DFT results

Cu2GeHgS4 (space group Pc)
functional: HSE06
calculated minimum vertical gap between the valence and conduction bands: 1.24 eV
measured: Cu2GeHgS4 (high-temperature orthorhombic, Pmn21): band gap = 1.6 eV